Simulation summary

cubic SrFeO3 [Pm-3m]; PBE+U; theoretical density: 5.41 g/cm³; electronic DOS g(E$_{F}$): 0.14 per eV per atom; vs measured: density 5.488 g/cm³ (perovskite, from unit-cell volume)
orthorhombic perovskite TmFeO$_{3}$; DFT-HSE06; theoretical density: 8.30 g/cm³; energy above the convex hull of competing phases: 10 meV per atom; vs measured: density 8.155 g/cm³ (single crystal, X-ray density, X-ray diffraction)
Re$_{2}$Co$_{2}$BeSi (rhenium cobalt beryllium silicide) [Cmcm]; DFT-r2SCAN; theoretical density: 13.25 g/cm³; energy above the convex hull of competing phases: 17 meV per atom; atomization energy per atom: 5.81 eV atom⁻¹; electronic DOS g(E$_{F}$): 0.53 per eV per atom
KCuF4 [I4/mcm]; DFT-r2SCAN; theoretical density: 3.60 g/cm³; atomization energy per atom: 3.57 eV atom⁻¹